1. TiHg (110) surface in P4/mmm, film 12.7 angstroms in thickness: HSE06 hybrid DFT net magnetization 0.71 μB per atom
2. ScInCrF6 in C2, (100) surface, 11.6 Å film: r2SCAN meta-GGA net magnetization 0.44 μB per atom